When the N_O–Ti_Zr complex in monoclinic ZrO2 (charge 0, spin 1/2, on the O site with 3 Zr at a mean 2.09 Å, about C1 symmetry, nucleus: O with 3 Zr at 2.14 to 2.23 Å and 1 Ti at 2.35 Å, 2.91 Å from the atom with the most spin) is calculated with r2SCAN on HSE06 geometries (remark: this charge is never the stable one; in a test radical the isotropic part was over 25% off the all-electron value), the ¹⁷O isotropic hyperfine coupling constant is -9.06 MHz and the anisotropic ¹⁷O hyperfine coupling constant b (A∥ = a + 2b) is -3.33 MHz.

We ran rev-vdW-DF2 on r2SCAN+rVV10 geometries on the reaction Si-O + H2S → Si-SH + H-O of one molecule with one Si-O bond in Si40O40N18C10H14 model of amorphous SiOCN with 11 at.% hydrogen (attack on one representative Si center with 2 O, 1 N and 1 C neighbors, breaking its 1.66 Å bond to the O that bridges 2 Si at 120°) (remark: barely checked against measurements; the glass is a bond-switching model; probably about 0.2 eV too low, to judge by coupled cluster on molecules; the attacked bond doesn't fully break) and found that its relative TS energy ΔETS (w.r.t. the gas-phase reactant and guest-free glass) is 2.37 eV and its ΔE‡ relative to the molecule's lowest minimum beside the bond is 2.22 eV.

When HCHO adsorbed on Cl-precovered Mo(110) with 8.9 Cl atoms per nm² (cell cross-section 1.12 nm^2) is calculated with RPBE//rev-vdW-DF2 (remark: the same calculation in rev-vdW-DF2 missed its lab check on clean surfaces; the layer rearranges into a higher form than its reference, and a lower one may exist), the binding energy to the surface (negative if bound) is 0.57 eV and the change in adsorbate binding energy from the clean surface (positive = weakened, negative = strengthened) is 2.14 eV.

When Ba on Hf's site next to N on O's site in monoclinic HfO2 (P21/c) (in its lowest form at each charge) is calculated with DD-r2SCAN (remark: not checked against measurements), the relaxation volume ΔV_rel of the -1 charge state, Fermi energy at the valence band edge is 19.5 Å³, the trace of the relaxation volume tensor for q = -1, EF at the CBM is 18.2 Å³, the biaxial strain coefficient of the formation energy ((001) plane, tensile strain positive) in charge state -1, Fermi energy at the valence-band maximum is -342 meV/% and the strain coefficient of the formation energy for uniaxial stress along [100], tension positive, charge state q = -1, EF = VBM is -99 meV/%.

We ran rev-vdW-DF2 on SiH2Cl on NiSi2(111) with Si termination and an Ni precoverage of 15.6 per nm² (cell cross-section 1.15 nm^2) and found that its minimum bond length from adsorbed-species silicon to surface nickel is 2.29 Å, its shortest Si-Si bond length at the adsorbate/surface interface is 2.89 Å, its minimum bond length from adsorbed-species hydrogen to surface nickel is 1.67 Å, its minimum bond length from adsorbed-species chlorine to surface nickel is 2.38 Å, its Si-H bond length of the adsorbed species is 1.63 Å and its Si-Cl bond length of the adsorbed species is 2.16 Å.

When a bilayer of GaSe-type GaInS2 (S-Ga-In-S from the bottom) on SnS2 sliding from AbC AccA to AbC BaaB stacking (atomic planes listed from the bottom, A/B/C for anions, layers strained to share one in-plane unit cell) is calculated with r2SCAN+rVV10 (remark: not checked against measurements), the unit cell length a is 3.682 Å, the SnS2 layer biaxial strain is 0.74 %, the biaxial strain of the GaSe-type GaInS2 (S-Ga-In-S from the bottom) layer is -0.74 %, the magnitude of the electrostatic potential step across a lone GaSe-type GaInS2 layer on this lattice is 0.437 V, the change in the electrostatic potential jump, upper minus lower vacuum is -40.7 mV and the half the magnitude of the change in 2D out-of-plane polarization on switching is 0.180 pC/m.

When the decomposition of chemisorbed or physisorbed SiH2N(CH3)2 to surface-bound SiHN(CH3)2 and H on Co/Si-terminated CoSi2(110) is calculated with RPBE//rev-vdW-DF2 (remark: the top lies below the separated reactants or products), the barrier height from the adsorbed reactant to the transition state is -0.27 eV.

When Hf on In's site next to W on In's site in InGaZnO4 (P2/m) (with its cations ordered, on the In site with 6 O neighbours at a mean 2.19 Å and the In site with 6 O neighbours at a mean 2.19 Å, net spin 1 μB at charge +3 and 2 μB at charge +2, in a metastable form at charge +3) is calculated with HSE06 hybrid DFT (remark: the pair isn't bound at some charges), the triple donor level (3+/2+) above Ev is 2.31 eV and the triple donor level (3+/2+) below Ec is 0.71 eV.

We ran r2SCAN meta-GGA on an O atom (bonded to 1 In and 2 Ga; 3.02 Å from the defect) at an O vacancy holding one H (charge +1; as H on metal; the missing O was bonded to 2 In and 2 Ga; nearest metals Ga at 2.0 Å, In at 2.0 Å, In at 2.2 Å, Ga at 2.5 Å and Ga at 3.7 Å) in amorphous indium gallium oxide with an atomic In:Ga ratio of 2:1 (remark: not checked against measurements; a learned potential made the glass; without the cell's charged background, about 0.2 eV higher per unit of positive charge; with the core hole its sign may differ) and found that its ΔEB(O 1s, initial state) with respect to the pristine-film O average is 0.01 eV and its initial-state O 1s core-level binding energy shift relative to the same atom in the defect-free structure is 0.06 eV.

When the Os_Al defect in α-Al2O3 (charge 0, spin 1/2, about C3 symmetry, nucleus: O with 4 Al at 1.84 to 1.99 Å, 4.39 Å from the atom with the most spin, mean of 3 alike) is calculated with PBEsol on HSE06 geometries, the ¹⁷O isotropic hyperfine coupling constant is -1.72 MHz, the anisotropic ¹⁷O hyperfine coupling constant b (A∥ = a + 2b) is -0.44 MHz, the quadrupolar coupling constant χ of oxygen-17 is 2.08 MHz and the net spin within the atom's Voronoi cell is 0.002 electrons.

When V_Si near the interface of SiO2 on polar 4H-SiC surfaces (interface model 4) (1.3 Å from the SiO2/4H-SiC(000-1) interface (C face, interface 2), on the SiC side, site bonded to 4 C) is calculated with HISS (remark: one site in one model; the defect moves or rebonds away from this site; includes a wider rearrangement of the stack; its rebonding leaves an atom further out short of a bond; the same calculation in HSE06 missed its lab check), the effective U for charge state -1 is 1.28 eV.

We ran HSE06 on r2SCAN geometries on a Zn atom (bonded to 4 O; 3.09 Å from the defect) at interstitial H (charge +1; as a hydroxyl; nearest metals Zn at 2.2 Å, Zn at 2.5 Å, In at 2.7 Å, In at 2.8 Å and Zn at 2.8 Å) in amorphous In-Zn oxide (In:Zn = 1:3) (remark: such values missed their lab check; a learned potential made the glass) and found that its QCC C_Q for Zn-67 is -19.5 MHz.

We ran r2SCAN+rVV10 on rescaled r2SCAN geometries on H at a vacancy trap on the Mo sublattice of Mo1 Si2 (I4/mmm, tetragonal) (Mo vacancy creation plus H insertion beside 1 Si, chemical potentials set by H2 gas and pure molybdenum) (remark: not checked against measurements; vacancy energies converge slowly with the cell's size in this crystal) and found that its heat of solution without zero-point correction is 4.62 eV and its zero-point-corrected dissolution energy (zero-point term from r²SCAN) is 4.67 eV.

When an O atom (of a hydroxyl; neighbours In at 2.21 Å (which has 5 O), In at 2.24 Å (6 O), In at 2.25 Å (6 O); H at 0.970 Å; 0.97 Å from the defect) at an O vacancy holding two H (charge +2; as one H on metal and a hydroxyl; the missing O was bonded to 3 In and 1 Ga; nearest metals In at 2.1 Å, Ga at 2.2 Å, In at 2.2 Å, In at 2.5 Å and In at 3.4 Å) in amorphous indium gallium oxide with an atomic In:Ga ratio of 3:1 is calculated with LAK ΔSCF on r2SCAN geometries (remark: a learned potential made the glass; without the cell's charged background, about 0.2 eV higher per unit of positive charge), the XPS chemical shift ΔEb of the O 1s level relative to its mean in the defect-free film is 2.34 eV.

When the Pt_Si–Se_Si complex in diamond cubic Si (Fd-3m, cubic) (net charge 0, S = 1 spin state, roughly trigonal (C_3v)) is calculated with r2SCAN on HSE06 geometries (remark: the ground state is unsure; sensitive to the k-mesh), the total net spin on platinum atoms is 0.45 electrons, the total net spin on selenium atoms is 0.03 electrons and the total net spin on silicon atoms is 1.52 electrons.

When an O atom (bonded to 3 In and 1 Ga; 2.69 Å from the defect) at an O vacancy holding one H (charge -1; as H on metal; the missing O was bonded to 2 In and 1 Ga; nearest metals In at 1.9 Å, In at 2.1 Å, Ga at 2.4 Å, Ga at 3.3 Å and Ga at 3.4 Å) in amorphous In-Ga-Zn-O (In:Ga:Zn = 3:2:1) is calculated with r2SCAN meta-GGA (remark: such values missed their lab check; a learned potential made the glass; it may ionize in a larger cell; metals trap two of the electrons, and in HSE06 such forms are almost never as stable as charge +1), the C_Q (e²qQ/h) of ¹⁷O is -1.50 MHz and the ηQ is 0.47.

When interstitial Ga near the interface of amorphous Al2O3 on amorphous InGa3Zn2O8 (6.8 Å into the amorphous InGa3Zn2O8 from interface 1, bonded to 4 O at charge +3, bonded to 1 In + 3 O at charge +1) is calculated with r2SCAN meta-GGA (remark: one site in one model; one charge is only metastable; includes a wider rearrangement of the stack; not converged with the cell's size; the same calculation in HSE06 missed its lab check), the +3/+2 trap level above the valence band edge of amorphous InGa3Zn2O8 is 3.22 eV.

We ran r2SCAN+rVV10 on interstitial O near the interface of amorphous HfO2 on monolayer MoS2 (3.7 Å into the amorphous HfO2 from interface 2, bonded to 1 Hf + 1 O at charge +1, bonded to 3 Hf at charge -2) (remark: one site in one model; a metastable level in HSE06; the glass itself may hold the carrier; not converged with the cell's size; its depth differs with its charge; the same calculation in HSE06 missed its lab check) and found that its CTL (-1/-2) referenced to the VBM of single-layer MoS2 is 0.46 eV.

We ran HSE06 hybrid DFT on the Ir_B defect in zincblende BP (remark: unreliable, as a larger cell changes the relaxation energy greatly) and found that its structural relaxation energy after a defect of charge +1 captures an electron is 0.32 eV and its ⟨ħω⟩ (e⁻ capture, initial q = +1) is 44 meV.

When N on O's site with added H near the interface of amorphous Al2O3 on amorphous In3GaZn2O8 (0.1 Å into the amorphous In3GaZn2O8 from interface 1) is calculated with HISS (remark: one site in one model; includes a wider rearrangement of the stack; an unsure charge correction; its depth differs with its charge; the passivant doesn't stay bonded at the defect; not checked against measurements), the ΔE_pass relative to H2 molecules, EF at mid-gap of a-In3GaZn2O8 (negative = exothermic) is -1.46 eV.

When the reaction O-SnMe(NMe2)2* + O3 → O-Sn(NMe2)2(OOOMe)* (oxidant's insertion; following O-H* + SnMe(NMe2)3 → O-SnMe(NMe2)2* + HNMe2; the grafted Sn is bonded to one O of the surface) on α-cristobalite SiO2(101) with 4.9 single silanols per nm² (1.63 nm² cell) is calculated with r2SCAN+rVV10 (remark: not checked against measurements; a spin crossing wasn't calculated; a structure isn't fully relaxed; its electronic state is in doubt; one determinant describes ozone poorly), the transition-state energy relative to the separated reactants is -0.24 eV and the energy barrier of the reverse step is 2.24 eV.

We ran HSE06 hybrid DFT on the Sr_Ga defect in zincblende GaSb (atoms exchanged with reservoirs of the pure elements) (remark: an unsure finite-size correction; not checked against measurements) and found that its defect formation energy E^f for a mid-gap Fermi level is 0.97 eV, its most stable charge state with the Fermi level at midgap is -1 e, its ΔEf(q = 0) with the Fermi energy at the VBM is 1.28 eV and its ΔEf(q = -1) with the Fermi energy at the VBM is 1.41 eV.

We ran LAK on r2SCAN geometries on the 102 O atoms in amorphous In-Ga-Zn-O (In:Ga:Zn = 1:4:1) (quenched structure 5, no defects) (remark: such values missed their lab check; a learned potential made the glass) and found that its absolute oxygen-17 quadrupolar coupling C_Q averaged over all oxygen atoms is 4.40 MHz, its mean oxygen-17 quadrupolar coupling magnitude C_Q for the 78 atoms with 3 metal nearest neighbours is 4.87 MHz and its mean oxygen-17 quadrupolar coupling magnitude C_Q for the 24 atoms with 4 metal nearest neighbours is 2.86 MHz.

We ran ωB97M-V//ωB97X-D3(BJ) on the gas-phase ligand exchange Ga(C2H5)3 + Ga(CH3)3 → Ga(C2H5)2(CH3) + Ga(C2H5)(CH3)2 (remark: not checked against measurements) and found that its ΔHr(T = 298 K) is -0.5 kJ mol⁻¹, its ΔG_rxn (100 °C, 1 bar) is -9.1 kJ mol⁻¹, its ΔG_rxn (200 °C, 1 bar) is -11.5 kJ mol⁻¹, its ΔG_rxn (300 °C, 1 bar) is -13.9 kJ mol⁻¹ and its ΔG_rxn (400 °C, 1 bar) is -16.4 kJ mol⁻¹.

When the P-4m2 phase of Si3Ge with arsenic substituted for 0.521% of its silicon atoms (1.9×10²⁰ dopants per cm³) (ordered alloy, neutral dopants (periodic supercell), site neighbored by 2 Si and 2 Ge, pristine r2SCAN lattice, site symmetry mm2, spin-orbit coupling excluded) is calculated with LAK on r2SCAN geometries (remark: the same calculation in HSE06 missed its lab check; another form is close in energy, and other methods may prefer it), the computed change in Eg with doping (host-like valence edge to host-like conduction edge) is -0.010 eV.

We ran PBEsol on r2SCAN geometries on Au solute in Al1 Rh1 (Pm-3m, cubic) (rich limits from the elemental reference phases or the onset of spontaneous vacancy formation, neglecting secondary compound phases) (remark: the same calculation in r2SCAN missed its lab check) and found that its activation energy for Al-vacancy-mediated diffusion at equilibrium under Rh-rich conditions, referenced to the most stable site is 2.84 eV and its Al-rich equilibrium activation enthalpy of diffusion via V_Al, with its most stable site as the zero of energy is 6.56 eV.

When Cd migration by the interstitial mechanism in Ta4N5 (I4/m) is calculated with r2SCAN meta-GGA, the Q_Bader(Cd), lowest-energy state is 1.09 e, the local magnetic moment on Cd in the most stable configuration is 0 μ_B, the relaxation volume in the lowest-energy state is 11.3 Å³ and the shortest Cd-N distance in the lowest-energy state is 2.25 Å.

When the recoil ejection of AlBr from the surface of Br-modified Al(110) (4.4 Br nm⁻² added to the bare surface) (AlBr group with 7 Al–Al bonds to the solid and its Al at 2.31 Å below the outermost atom, launched as a whole with 3.15 eV along the outward normal, 0.90 nm² surface cell, T = 0 K, single trajectory) is calculated with r2SCAN molecular dynamics, the maximum retarding force on the recoiling AlBr fragment is 1.32 eV/Å, the upward displacement of the AlBr at maximum restoring force is 1.04 Å, the emission angle θ with respect to the surface normal as the AlBr comes clear is 11 deg, the lateral center-of-mass kinetic energy of AlBr upon detachment from the surface is 0.00 eV, the ro-vibrational KE of AlBr upon detachment from the surface is 0.02 eV and the kinetic energy Ek of the slab as the AlBr comes free of the surface is 0.31 eV.

When one argon atom introduced into the amorphous W2N structure (in one cell, at the most stable site, with nearby atoms N 2.49, W 2.51, N 2.59, N 2.75, N 2.85, N 2.87, W 2.94, W 3.10, W 3.12, W 3.14 Å away) is calculated with r2SCAN meta-GGA (remark: a most stable site has a host atom moved to another place, and a lower one may have been missed; a learned potential made the glass), the Ar vibrational frequency (frozen host, lowest of three modes) is 197 cm-1, the intermediate of the three vibrational eigenfrequencies of the Ar atom in a static host is 203 cm-1 and the Ar vibrational frequency (frozen host, highest of three modes) is 319 cm-1.

We ran B3LYP-D4/C-PCM on the second intermediate in the aqueous cleavage of the Zr-O bond of ZrF3-OSi(OH)3 (a cluster model of a silicate of Zr) by H3PO4 (3 further explicit waters, etchant at 1 mol/L, a path on which the metal first binds the new group; at this point: with the bond whole and a new group other than water on the metal) and found that its length of the Zr–O bond to the leaving group is 2.317 Å.

We ran r2SCAN meta-GGA on interstitial Co in RhSi (Pnma) (remark: not checked against measurements) and found that its Co defect formation energy (reference: elemental bulk Co) is 1.75 eV.

When vanadium diffusing by the vacancy mechanism in Os (P63/mmc, hexagonal) (on the Os sublattice, in a pair with one Os vacancy) is calculated with RPBE on r2SCAN geometries (remark: not checked against measurements), the Em in the (001) plane is 2.90 eV, the upper bound on the 3D migration barrier is 2.97 eV, the energy of the highest solute–vacancy exchange transition state above the lowest-energy solute–vacancy pair is 1.53 eV and the Eb(solute–vacancy), with Eb > 0 for attraction is -0.03 eV.